When a (001)-oriented SrCa₂Te₃ surface (Immm) (20.4 Å thick layer) is calculated with vdW-DF3-opt2, the VBM depth below vacuum is 4.58 eV.